| Formula | Symmetry | System | Theory | Near-Fermi-level density of states (DOS, window half-width ≈ 0.4 eV) [states/eV per atom] |
|---|---|---|---|---|
| Al<sub>6</sub>CuIrMo | Cm | Au substituting for Cu, 1-in-4 replacement | PBE | 0.442 |
| ZrTaCN | R3m | neutral N vacancy, 28-atom cell | vdW-DF2 | 0.342 |